Calculated properties

Crystal & Symmetry & Method & Remark & Heat of formation [eV atom⁻¹] \\
\hline
Ni2CuIn2 & P3m1 & LDA & - & -0.10 \\
MnBeSe2 & I-42d & BEEF-vdW & not the ground state & -0.61 \\
Cs2O8IBr & I-4m2 & MACE-MPA-0+D3(BJ) (machine-learned potential) & - & -0.86 \\
K4Na2SbBi & #187 & PET-MAD-S 1.6 (machine-learned potential) & - & -0.57 \\
SrCu2SnSb2 & P-3m1 & r²SCAN & - & -0.31 \\
Zr2In2C & R-3m & RPA@r²SCAN & - & -0.61 \\
Hf5AlC2 & #187 & optB88-vdW & doubtful: it includes the strain energy of another functional's geometry & -0.65 \\
Sc4Ag2InAl & R-3m & BLYP & doubtful: it includes the strain energy of another functional's geometry & -0.37 \\